At the r2SCAN level, W substituting for Nb in YNbO4 (P2/c) (1 in 4) shows a total spin moment ms of the cell of 1 μB and a maximum local spin moment of 0.723 μB. According to WC, ZrVSi2 (Pmn2_1) (remark: doubtful: it includes the strain energy of another functional's geometry) has an E_f of -0.68 eV atom⁻¹. At the PBE level, the (11-20) surface of ordered Cs0.5Rb0.5H (R-3m) (11.0 Å thick) shows an ionization potential of 3.03 eV. At the RPBE level, the (110) surface of boron nitride (F-43m) (8.9 Å thick) shows an ionization potential of 6.53 eV. According to PBEsol+U, the point defect Ga(Mn) in rutile-type manganous fluoride (1 out of 8) (remark: doubtful: the moment doesn't fit the electron count, so bands are partly filled on this k-mesh) has a total spin moment ms of the cell of 4.214 μB and a maximum local spin moment of 4.679 μB. At the MACE-MPA-0 (machine-learned potential) level, the (100) surface of Al3N2As (Imm2) (8.2 Å thick) shows a specific surface energy of 1.09 J/m2. At the HSE06 level, ordered Hf0.75Zr0.25O2 (I-42m) shows a computed largest gap near EF of 6.080 eV and a computed electronic gap between occupied and empty levels of 6.080 eV. At the LDA level, CoCuSn2 (P-3m1) shows an electronic DOS in a window of about ±0.2 eV centered on the Fermi energy of 0.644 states/eV per atom and an average electron speed at the Fermi level of 5.309 10⁵ m/s.